Calculated properties

r2SCAN meta-GGA run on PbGeO₃ (R-3) finished: energy of formation = -1.6 eV/atom
r2SCAN meta-GGA run on LaNi₄Mn₃O₁₂ (Im-3) finished: energy of formation = -1.8 eV/atom
r2SCAN0 run on B2O3 (P61) finished: energy of formation = -2.5 eV/atom; vs expt.: B2O3 (phase not stated): formation enthalpy = -1273 kJ/mol (298 K)
r2SCAN meta-GGA run on MnFe₂VO₆ (R3) finished: energy of formation = -2.0 eV/atom
r2SCAN meta-GGA run on PbCuIO6 (P312) finished: energy of formation = -0.7 eV/atom
r2SCAN meta-GGA run on Gd₂SiO₄Te (Pbcm) finished: energy of formation = -3.1 eV/atom
r2SCAN meta-GGA run on SrTc₂N₄ (Cmm2) finished: energy of formation = -0.6 eV/atom
r2SCAN+rVV10 run on VOCl (Pmmn) finished: energy of formation = -2.3 eV/atom; vs expt.: formation enthalpy = -607 kJ/mol, or -2.097 eV/atom (298.15 K)
DFT (PBE) run on EuPSe₃ (P2₁/c) finished: energy of formation = -0.9 eV/atom
r2SCAN meta-GGA run on LiHS (C2) finished: energy of formation = -0.9 eV/atom; vs expt.: LiHS (phase not stated): formation enthalpy = -60.1 kcal/mol, or -0.869 eV/atom (298 K)
DFT (PBE) run on Zr₂FeOs₃ (R-3m) finished: energy of formation = -0.4 eV/atom
r2SCAN meta-GGA run on α-ThSi2-type LaGe₂ finished: energy of formation = -0.7 eV/atom